First-principles data

| Formula | Symmetry | Case | Theory | Remark | Mean distance to the nearest neighbour [Å] | Distance between the film's outermost nuclei [Å] | Shortest distance between two atoms [Å] |
|---|---|---|---|---|---|---|---|
| Sc₂FeAg | P4/mmm, #123 | (110) face, 8.8 Å slab | DFT (r2SCAN) | doubtful | 2.673 | 6.743 | 2.489 |
| YCo2Si2 | I4/mmm | (100) surface, 9.6 Å film | DFT (r2SCAN) | - | 2.364 | 7.978 | 2.174 |
| Hf₂ZrNi | P4/mmm, #123 | (110) face, 4.5 Å slab | DFT (r2SCAN) | - | 2.601 | 2.165 | 2.480 |
| BaV₂F₆ | P3̄1m, #162 | (101̄1) face, 14.3 Å slab | hybrid DFT (HSE06) | not the ground state | 2.125 | 13.21 | 2.019 |
| LaNbO4 | Cmc21 | (010) surface, 14.6 Å film | hybrid DFT (HSE06) | - | 2.001 | 12.87 | 1.831 |
| V₆Au | R3̄, #148 | (101̄0) face, 6.4 Å slab | DFT (r2SCAN) | - | 2.421 | 5.341 | 2.327 |
| D019 Fe3Ge | P63/mmc | (10-10) surface, 13.1 Å film | DFT (PBEsol) | - | 2.447 | 11.69 | 2.361 |
| TiVGe | Pnma, #62 | (001) face, 8.0 Å slab | DFT (r2SCAN) | - | 2.531 | 6.402 | 2.492 |